Computed values

## O vacancy defect near the interface of an amorphous SiO2 film with a β-Ga2O3(-201) substrate, 3.8 Å into β-Ga2O3 from interface 2, site bonded to 3 Ga
HISS results
remark: one site in one model; shallow levels aren't counted
stable charge state at EF = VBM of β-Ga2O3: 2 e
thermodynamically stable charge state with Fermi level at the conduction band edge of β-Ga2O3: 0.00 e

## an O vacancy with added N near the interface of amorphous Al2O3 on β-Ga2O3(-201), 0.7 Å into the amorphous Al2O3 from interface 2
TASK results
remark: one site in one model; shallow levels aren't counted; includes a wider rearrangement of the stack; a more oxidized form may be more stable
stable charge state at EF = VBM of β-Ga2O3: 5 e
thermodynamically stable charge state with Fermi level at the conduction band edge of β-Ga2O3: -1 e